compound, system, functional, remark, result
bare W(110), "C atom (bonded to H, 2 C and Ru; one of 3 alike) of intact adsorbed (2,4-dimethylpentadienyl)(ethylcyclopentadienyl)ruthenium, coverage 0.88 per nm²", r2SCAN ΔSCF on r2SCAN+rVV10 geometries, "not checked against measurements; partly dissociated, with a bond stretched by over 18%", "core-level C 1s binding-energy shift (relative to C bonded to H, 2 C and Ru in gaseous Ru(EtCp)(dmpd), 1.43, 1.43 and 2.22 Å from its heavy neighbours, after adding the adsorbate-free surface's work function) -0.19 eV; initial-state part of the C 1s shift (relative to C bonded to H, 2 C and Ru in gaseous Ru(EtCp)(dmpd), 1.43, 1.43 and 2.22 Å from its heavy neighbours, after adding the adsorbate-free surface's work function) 1.75 eV; final-state (screening) part of the C 1s shift (relative to C bonded to H, 2 C and Ru in gaseous Ru(EtCp)(dmpd), 1.43, 1.43 and 2.22 Å from its heavy neighbours, after adding the adsorbate-free surface's work function) -1.94 eV"
a free-standing (111) film of 5 cation layers cut from polar orthorhombic (Pca21) HfO2, "polar axis c, 1×2 cell, with 1 × (O²⁻ added on the positive face and O²⁻ taken off on the negative face) per 90 Å² cell", r2SCAN+rVV10, not checked against measurements; the k-mesh can miss a band edge, "E_vac − E_CBM(bulk) at the positive polar face 2.47 eV; electron affinity (EA) based on the bulk conduction band edge, on the face with negative polarisation charge 2.22 eV"
the gas-phase dissociation C5F12 → CF3CF2CF2CF2CF2 + F, parent molecule: perfluoropentane, ωB97M-V//ωB97X-D3(BJ), not checked against measurements, 0 K bond dissociation energy 5.31 eV
"adsorbed W monomer on compressively strained Cu(100) (1.5%, biaxial)", -, DFT-PBEsol, the same calculation in r2SCAN+rVV10 missed its lab check on metal adatoms; functionals disagree on its spin, "adatom adsorption energy, E_ads = E(slab+atom) − E(slab) − E(atom) -4.135 eV"
single copper adatom on Co(0001) whose surface layer is a quarter Pt, -, RPBE, the added element's arrangement is assumed, "d_min(adatom–Co) at the lowest-energy adsorption site 2.44 Å; adatom z coordinate at its ground-state site, with the clean surface's topmost atom at z = 0 1.73 Å; Bader charge at the lowest-energy site 0.09 e; absolute Hirshfeld spin moment of the adatom at its most stable site 0.08 Bohr magnetons"
bare (0001) face of ruthenium, "trihydrido(trimethylamine)aluminium adsorbed on a full inhibitor layer of aniline (bound by aniline → C6H6N* + ½ H2; 1.9 per nm²), less one molecule per cell,, 1.57 nm² periodic slab model", transition-state theory on r2SCAN+rVV10, not checked against measurements; with estimated vibrations, Arrhenius Ea for molecular desorption at 250 °C 4.28 eV; log10 of the pre-exponential factor for molecular desorption in s⁻¹ at 250 °C 16.9; log10 of the first-order rate constant for molecular desorption in s⁻¹ at 150 °C -34.1; log10 of the first-order rate constant for molecular desorption in s⁻¹ at 250 °C -24.3; log10 of the first-order rate constant for molecular desorption in s⁻¹ at 350 °C -17.7
Σ37 (610)[001] symmetric tilt grain boundary in CsCl-type IrAl, -, DFT-r2SCAN, not checked against measurements, work of separation per unit area 4.10 J m⁻²
gaseous AlH2(NH2), name: amidodihydridoaluminium, ωB97M-V//ωB97X-D3(BJ), not checked against measurements; the ion is at best metastable, electron affinity (adiabatic) -0.28 eV; vertical photodetachment energy of the anion 0.38 eV